First-principles data

Task: estimate the BLYP result for Sr4AsBr5 [C2/m].
Answer: electron effective mass m* 0.34 m₀

Task: estimate the DFT (PBEsol) result for Pb$_{2}$CaSe$_{3}$ [I4/mmm].
Answer: mean atomic volume 27.5 A^3/atom

Q: What does PET-MAD-S 1.6+D3(BJ) (machine-learned potential) give for C$_{6}$H$_{3}$I$_{3}$ [P2$_{1}$2$_{1}$2$_{1}$] (under 1.5 GPa pressure)?
A: The lowest ω$_{opt}$(Γ) (< 0 if imaginary) is 25.75 1/cm.

Task: estimate the r2SCAN+rVV10 result for BiGaC [R$\bar{3}$m] (fixed GaBiO cell).
Answer: avg. NN distance r$_{NN}$ 2.388 Å and average distance from the C site to its 4 nearest neighbors 2.045 Å